First-principles data

compound; space group; theory; colour CIELAB (L*); colour CIELAB (a*); colour CIELAB (b*); colour CIELAB (C*)
orthorhombic Mn3Fe5; Cmmm; r2SCAN meta-GGA; 81; -1; 6; 6
tetragonal SrZn2Al6; P4/mmm; r2SCAN meta-GGA; 91; -1; 0.00; 1
monoclinic Au8In2Al; C2/m; r2SCAN meta-GGA; 89; 1; 7; 7
orthorhombic Tb2Al; Pnma; r2SCAN meta-GGA; 78; -2; 4; 5